DFT results

Pt4Ru4Mo4WTa3 (Immm) by HISS → volume 14.9 Å^3/atom
Fe2TlSnO6 (iron thallium tin oxide) (R3), Co replacing Fe (site 2 of 2), 1 in 8 by r2SCAN → largest on-site spin moment 3.890 μ_B
Cs2TeI4 (I4/mmm), (101) surface, 19.3 Å film by TASK → calculated lowest direct bandgap 2.444 eV
Sr-La compound SrLa2 (I4/mmm) by r2SCAN → formation enthalpy 0.07 eV per atom
CdGaSbTe (R3m), (11-20) surface, 4.4 Å film by r2SCAN → ionization potential 5.40 eV
Co2ZrSi2 (cobalt zirconium silicide) (I4/mmm), Ga replacing Zr, 1 in 5 by r²SCAN+rVV10 → substitution energy 4.40 eV
Ru-Rh-Pt compound Ru2RhPt (P4mm), (110) surface, 5.7 Å film by PBEsol → density of states N(E) averaged over approximately EF ± 0.2 eV 1.401 states/eV per atom
LaRhPdP2, (100) film, about 8 Å thick (on the ordered crystal's own axes), with Y for the outermost La by vdW-DF3-opt2 → density of states N(E) averaged over approximately EF ± 0.2 eV 0.622 states/eV per atom